ωB97X-D3(BJ) gives an intermediate of the gas-phase ligand exchange NbCl5 + Al(N(CH3)2)3 → Nb(N(CH3)2)Cl4 + Al(N(CH3)2)2Cl (singlet, with both the old and the new bonds) a r_Al–Cl (bond formed during the reaction) of 2.26 Å and an Al-Cl Mayer bond order (bond formed by the reaction) of 0.64.
PBE0-D3(BJ) gives gaseous AlCl3(CO) a d(Al-Cl), centre to ligand of 2.092 Å, a d(Al-C), centre to ligand of 2.172 Å, an IAO charge on the central Al of 0.92 e and an atoms-in-molecules (AIM) charge of the central Al atom of 2.43 e.